DFT results

Q: What does BLYP give for the (10-10) HfCuZn surface in P-62m, hexagonal (11.7 Å thick film)?
A: The workfunction is 3.13 eV.